Within r2SCAN+rVV10, LaCN2Cl (P2_1/m, monoclinic) is found to have a magnetization M of 0.00 μB per atom. K2CaH4 (I4/mmm) was studied in r2SCAN, where its mean atomic volume equals 19.5 A^3/atom. The (0001) surface of BiPd2Te2 (P63/mmc) was studied in r2SCAN+rVV10, where its surface energy equals 0.33 J/m^2. SrS3 (P-421m) was studied in HSE06, where its calculated bandgap energy equals 2.58 eV. Within r2SCAN, the (21-31) surface of LaCo4B (P6/mmm) is found to have a surface energy of 1.86 J/m^2. The H interstitial (H_i) in InPtK2 (R3m, rhombohedral) was studied in r2SCAN, where its binding energy for single-H insertion equals 0.25 eV, its lattice volume expansion due to a single hydrogen interstitial equals 10.8 Å³ and its change in the cell's net magnetic moment due to a single hydrogen interstitial equals 0.00 Bohr magnetons. A (001)-oriented surface of Pd7Se4 (P2_12_12, orthorhombic) was studied in r2SCAN, where its surface energy equals 0.83 J/m^2. Within r2SCAN, GaPd12Mn3 (P4mm, tetragonal) is found to have a mean atomic volume of 14.8 A^3/atom.